First-principles data

NaGaH (R-3m) | PBEsol | volume 17.0 Å³/atom
TaNbGe (I4mm) | WC (remark: doubtful: it includes the strain energy of another functional's geometry) | energy of formation -0.23 eV/atom
MnGaSi (I4/mmm), +2% biaxial strain in the (001) plane, other dimensions held | WC | density of states within about 0.2 eV of the Fermi level 0.581 states/eV per atom
SrAcAlO$_{4}$ (I4mm) | DD-RSH-CAM | calculated smallest direct gap 6.305 eV
CoAgTe4 (P2/m) | BEEF-vdW | lowest optical phonon at the zone centre (negative if imaginary) 51.86 cm⁻¹
CaPbSn$_{2}$Te$_{4}$ (P2/m) | r2SCAN | density 6.201 g/cm³ | mean distance to the nearest neighbour 3.199 Å | lattice constant a 7.881 Å | lattice constant b 4.542 Å | lattice constant c 7.891 Å | β of the conventional cell 109.4 °
La2Rh3Au (R-3m) | HSE06 | volume 19.3 Å³/atom
ZnAlInO$_{4}$ (Imma) | PBEsol | static permittivity 11.2
ZrCuGaSn (P-1) | MS-PBEl | density of states within about 0.4 eV of the Fermi level 0.353 states/eV per atom
wurtzite zinc telluride (P6$_{3}$mc) | HSE06 | lattice constant a 4.336 Å | lattice constant c 7.131 Å | density 5.519 g/cm³ | mean distance to the nearest neighbour 2.660 Å | shortest distance from Zn to its first shell of neighbours 2.660 Å | longest distance from Zn to its first shell of neighbours 2.666 Å; vs lab value: a = 4.31, c = 7.09 Å (wurtzite, 298 K); ZnTe (F-43m): density 5.72 g/cm³
BaSrIn$_{2}$N$_{2}$ (Imma) | HSE06 | volume 22.4 Å³/atom
MoW$_{3}$Te$_{8}$ (P-6m2) | rev-vdW-DF2 | volume 29.0 Å³/atom